Simulation summary

Compound & Symmetry & Method & Remark & Result \\
\hline
orthorhombic BaPb$_{3}$S$_{4}$ & Cmmm, orthorhombic & PBEsol & doubtful & hole effective mass (harmonic mean over directions) 0.143 m0 \\
orthorhombic Cu$_{2}$CdHfSe$_{2}$Te$_{2}$ & Fmm2, orthorhombic & PBEsol & doubtful & hole effective mass (harmonic mean over directions) 0.525 m0 \\
orthorhombic GaNbO$_{4}$ (gallium niobate) & Cmcm, orthorhombic & TASK & - & hole effective mass (harmonic mean over directions) 1.313 m0 \\
tetragonal K$_{2}$Li$_{2}$SSe & P4mm, tetragonal & MGGAC & doubtful & hole effective mass (harmonic mean over directions) 1.177 m0 \\
rhombohedral Rb$_{3}$LuBr$_{6}$ & R$\bar{3}$, rhombohedral & LAK & doubtful & hole effective mass (harmonic mean over directions) 5.130 m0 \\
cubic LiCuS & F$\bar{4}$3m, cubic & r²SCAN & - & hole effective mass (harmonic mean over directions) 0.542 m0 \\
orthorhombic SnSi$_{5}$Ge$_{4}$ & Imm2, orthorhombic & HSE12 & - & hole effective mass (harmonic mean over directions) 0.177 m0; energy of mixing ΔE$_{mix}$ (reference states: SnGe$_{9}$ and SnSi$_{9}$, both in space group Imm2) 22.05 meV per atom \\
CuCdAlS3 & Cm & PBEsol+U & doubtful & hole effective mass (harmonic mean over directions) 0.934 m0 \\
hexagonal Fr$_{3}$TeSe & P$\bar{6}$, hexagonal & PBEsol & - & hole effective mass (harmonic mean over directions) 1.032 m0; isotropic shear modulus μ (Hill approximation) 6.12 GPa; VRH Young's modulus 15.91 GPa; C$_{11}$ 20.89 GPa; C$_{12}$ 10.55 GPa; C$_{13}$ 9.56 GPa \\
monoclinic Al$_{4}$Se$_{3}$S$_{3}$ & Cm, monoclinic & r2SCAN+D3(BJ) & doubtful & hole effective mass (harmonic mean over directions) 0.681 m0 \\
tetragonal Cd$_{4}$HgS$_{4}$Te & I$\bar{4}$m2, tetragonal & r²SCAN & doubtful & hole effective mass (harmonic mean over directions) 0.597 m0 \\
rhombohedral Ca$_{4}$N$_{2}$HCl & R$\bar{3}$m, rhombohedral & PBEsol & doubtful & hole effective mass (harmonic mean over directions) 2.717 m0 \\
SrLa2SnO6 & R3 & PBEsol & doubtful & hole effective mass (harmonic mean over directions) 1.671 m0 \\
YCd2SbO6 & R3 & mBJ & - & hole effective mass (harmonic mean over directions) 3.372 m0 \\
monoclinic AgScSO$_{5}$ & C2/c, monoclinic & r2SCAN+D3(BJ)-ATM & - & hole effective mass (harmonic mean over directions) 3.054 m0 \\
tetragonal CdTl$_{2}$Cl$_{2}$ & I4/mmm, tetragonal & mBJ & - & hole effective mass (harmonic mean over directions) 0.836 m0 \\
CsRbAl2S4 & C2 & r2SCAN+D4 & - & hole effective mass (harmonic mean over directions) 1.793 m0; max. Γ phonon freq. (computed cell) 530.5 cm-1; energy of mixing ΔE$_{mix}$ (reference states: RbAlS$_{2}$ and CsAlS$_{2}$, both in space group C2/c) 4.013 meV per atom \\
SrMgO2 & P4/nmm & r²SCAN & doubtful & hole effective mass (harmonic mean over directions) 1.465 m0 \\
monoclinic Li$_{2}$TeSeO$_{6}$F$_{2}$ & Cm, monoclinic & r2SCAN+D4 & doubtful & hole effective mass (harmonic mean over directions) 6.208 m0 \\
rhombohedral BaMgC$_{2}$O$_{6}$ & R$\bar{3}$, rhombohedral & r2SCAN+D4 & doubtful & hole effective mass (harmonic mean over directions) 2.524 m0 \\
monoclinic Pb$_{2}$Se$_{3}$S & Pm, monoclinic & r²SCAN & - & hole effective mass (harmonic mean over directions) 0.354 m0; max. Γ phonon freq. (computed cell) 366.2 cm-1 \\
monoclinic BaGe$_{2}$Br$_{6}$ & C2/m, monoclinic & optB88-vdW & doubtful & hole effective mass (harmonic mean over directions) 1.384 m0 \\
RbLiZnO2 & P3m1 & TM & - & hole effective mass (harmonic mean over directions) 1.287 m0 \\
rhombohedral Mg$_{2}$Pb$_{5}$S$_{4}$Se$_{3}$ & R3m, rhombohedral & r²SCAN & - & hole effective mass (harmonic mean over directions) 0.214 m0 \\